Simulation summary

crystal, system, theory, remark, "Ea for desorption of the gaseous product (Arrhenius, 250 °C) [eV]", log10(k_des/s⁻¹) of the gaseous product at 250 °C
amorphous SiO2 with 4.1 OH per nm², "reaction C2H5O* + H2 → EtOH + H* at a full inhibitor layer of ethanol (bound by EtOH + OH* → C2H5O* + H2O; 3.4 per nm²), 1.45 nm² cell, gas at 10 Pa", transition-state theory on ωB97M-V//r²SCAN+rVV10, r2SCAN+rVV10 missed its lab check on layers' densities and losses; one patch of a glass that a learned potential made; the slab has a lower form, 0.39, 12.2